DFT results

compound & symmetry & system & method & remark & result \\
\hline
Cs2GeCl6 & #225 & -0.75% biaxial strain in the (001) plane & DFT-PBEsol & - & energy relative to the unstrained cell 0.287 meV/atom; mean in-plane stress, positive in tension -0.147 GPa \\
CdHgSe2 & #156 & -0.5% biaxial strain in the (0001) plane & DFT-HSE06 & - & computed smallest direct gap 0.588 eV \\
GaAlP2 & #115 & - & PET-OMat-S (machine-learned potential) & without LO-TO splitting & highest zone-center phonon 424 cm-1 \\
Sr2ZrRuO6 & C2/m & -0.8% uniaxial strain along [001] & WC & - & magnetic moment 0.20 μB/atom \\
hcp Ir & - & - & AM05 & - & density of states within about 0.2 eV of the Fermi level 1.232 states/eV per atom \\
Hf2ZrMoO8 & #38 & - & DFT-PBE & - & electron effective mass 1.16 m_e \\
Cr5Pd15C & #123 & - & DFT-PBE & - & magnetic moment 0.79 μB/atom \\
Mg3Zn5O8 & P3m1 & P3m1 order with 38% unlike pairs & DFT-PBEsol & - & computed smallest direct gap 1.250 eV \\